Simulation summary

When co-substituted antipolar Pbca-ZrO2 with Ga at a cation fraction of 6.25% and F at an anion fraction of 3.12% (stress-free, one quasi-random Zr30Ga2O62F2 cell) is calculated with r²SCAN+rVV10 (remark: not checked against measurements), the pseudocubic lattice parameter, shortest axis is 5.017 angstrom, the intermediate pseudocubic lattice parameter is 5.081 angstrom and the longest pseudocubic lattice constant is 5.246 angstrom. We ran r²SCAN+rVV10 on t-phase Hf0.5Zr0.5O2 (space group P42/nmc) with 12.5 cation% La and 6.25 cation% W (stress-free, one quasi-random Hf13Zr13La4W2O64 cell) (remark: not checked against measurements; the tetragonal cell is distorted, and is tetragonal only on average) and found that its pseudocubic lattice parameter, shortest axis is 5.098 angstrom, its intermediate pseudocubic lattice parameter is 5.200 angstrom and its longest pseudocubic lattice constant is 5.351 angstrom. When ZrO2 in the antipolar Pbca phase with Ta substituting on 12.5% of cation sites and cation vacancies on 3.12% of cation sites compensating the charge (stress-free, one quasi-random Zr27Ta4O64 cell) is calculated with r2SCAN meta-GGA (remark: not checked against measurements), the pseudocubic lattice parameter, shortest axis is 5.017 angstrom, the intermediate pseudocubic lattice parameter is 5.085 angstrom and the longest pseudocubic lattice constant is 5.248 angstrom. When non-polar orthorhombic HfO2 (space group Pbcn) co-doped with 6.25 cat.% Sc and 6.25 cat.% Nb (stress-free, one quasi-random Hf28Sc2Nb2O64 cell) is calculated with r²SCAN+rVV10 (remark: not checked against measurements), the pseudocubic lattice parameter, shortest axis is 4.888 angstrom, the intermediate pseudocubic lattice parameter is 5.194 angstrom and the longest pseudocubic lattice constant is 5.709 angstrom. When antipolar Pbca-ZrO2 with 3.12% of the host cations replaced by scandium and 3.12% by tantalum (stress-free, one quasi-random Zr30ScTaO64 cell) is calculated with r2SCAN meta-GGA (remark: not checked against measurements), the pseudocubic lattice parameter, shortest axis is 5.037 angstrom, the intermediate pseudocubic lattice parameter is 5.092 angstrom and the longest pseudocubic lattice constant is 5.262 angstrom. When P21/c Hf0.25Zr0.75O2 with 3.12% of the cations replaced by Ce (stress-free, one quasi-random Zr24Hf7CeO64 cell) is calculated with r²SCAN+rVV10, the pseudocubic lattice parameter, shortest axis is 5.133 angstrom, the intermediate pseudocubic lattice parameter is 5.233 angstrom and the longest pseudocubic lattice constant is 5.291 angstrom. We ran DFT (PBEsol) on t-phase ZrO2 (space group P42/nmc) with 3.12 cation% Te (stress-free, one quasi-random Zr31TeO64 cell) (remark: not checked against measurements) and found that its pseudocubic lattice parameter, shortest axis is 5.078 angstrom, its intermediate pseudocubic lattice parameter is 5.078 angstrom and its longest pseudocubic lattice constant is 5.185 angstrom. When barium-doped HfO2 in the polar Pca2_1 phase, Ba on 3.12% of cation sites with compensating V_O on 1.56% of O sites (clamped to the polar phase's (111) plane at +1% biaxial strain, in its own lowest orientation, one quasi-random Hf31BaO63 cell) is calculated with DFT (PBEsol) (remark: not checked against measurements), the pseudocubic lattice parameter, shortest axis is 5.042 angstrom, the intermediate pseudocubic lattice parameter is 5.082 angstrom and the longest pseudocubic lattice constant is 5.272 angstrom. When non-polar orthorhombic (Pbcn) HfO2 with Gd on 6.25% of the cation sites and compensating vacancies on 1.56% of the O sites (stress-free, one quasi-random Hf30Gd2O63 cell) is calculated with DFT (PBEsol) (remark: not checked against measurements), the pseudocubic lattice parameter, shortest axis is 4.963 angstrom, the intermediate pseudocubic lattice parameter is 5.200 angstrom and the longest pseudocubic lattice constant is 5.654 angstrom. When boron-doped ZrO2, monoclinic P21/c polymorph, 6.25% cation-site substitution, 1.56% of O sites vacant as compensation (stress-free, one quasi-random Zr30B2O63 cell) is calculated with r2SCAN meta-GGA (remark: not checked against measurements), the pseudocubic lattice parameter, shortest axis is 5.156 angstrom, the intermediate pseudocubic lattice parameter is 5.186 angstrom and the longest pseudocubic lattice constant is 5.353 angstrom. We ran DFT-LDA on antipolar Pbca-HfO2 with 18.8% of the host cations replaced by gallium and 4.69% of the oxygen sites left vacant to compensate (stress-free, one quasi-random Hf26Ga6O61 cell) (remark: not checked against measurements) and found that its pseudocubic lattice parameter, shortest axis is 4.939 angstrom, its intermediate pseudocubic lattice parameter is 4.982 angstrom and its longest pseudocubic lattice constant is 5.116 angstrom. We ran DFT (PBEsol) on barium-doped Hf0.5Zr0.5O2, monoclinic P21/c polymorph, 3.12% cation-site substitution, 1.56% of O sites vacant as compensation (clamped to the polar phase's (001) plane at -3% biaxial strain, in its own lowest orientation, one quasi-random Zr16Hf15BaO63 cell) (remark: not checked against measurements) and found that its pseudocubic lattice parameter, shortest axis is 4.886 angstrom, its intermediate pseudocubic lattice parameter is 5.104 angstrom and its longest pseudocubic lattice constant is 5.409 angstrom. We ran DFT-LDA on P42/nmc-phase Hf0.5Zr0.5O2 whose cation sites are 3.12% Mg and whose O sites are 1.56% vacant, the vacancies compensating the dopant (clamped to the polar phase's (111) plane at +1% biaxial strain, in its own lowest orientation, one quasi-random Zr16Hf15MgO63 cell) (remark: not checked against measurements; the tetragonal cell is distorted, and is tetragonal only on average) and found that its pseudocubic lattice parameter, shortest axis is 5.026 angstrom, its intermediate pseudocubic lattice parameter is 5.040 angstrom and its longest pseudocubic lattice constant is 5.123 angstrom. We ran DFT (PBEsol) on antipolar orthorhombic Pbca Hf0.5Zr0.5O2 with a titanium cation fraction of 6.25% (clamped to the polar phase's (001) plane at +2% biaxial strain, in its own lowest orientation, one quasi-random Hf15Zr15Ti2O64 cell) (remark: not checked against measurements) and found that its pseudocubic lattice parameter, shortest axis is 4.907 angstrom, its intermediate pseudocubic lattice parameter is 5.114 angstrom and its longest pseudocubic lattice constant is 5.338 angstrom. We ran r²SCAN+rVV10 on monoclinic (P21/c) ZrO2 with Al on 12.5% of the cation sites and Nb on 12.5% of the cation sites (stress-free, one quasi-random Zr24Al4Nb4O64 cell) (remark: not checked against measurements) and found that its pseudocubic lattice parameter, shortest axis is 5.069 angstrom, its intermediate pseudocubic lattice parameter is 5.092 angstrom and its longest pseudocubic lattice constant is 5.314 angstrom. We ran r²SCAN+rVV10 on antipolar orthorhombic (Pbca) ZrO2 with Ga on 12.5% of the cation sites and F on 6.25% of the anion sites (stress-free, one quasi-random Zr28Ga4O60F4 cell) (remark: not checked against measurements) and found that its pseudocubic lattice parameter, shortest axis is 5.019 angstrom, its intermediate pseudocubic lattice parameter is 5.076 angstrom and its longest pseudocubic lattice constant is 5.242 angstrom.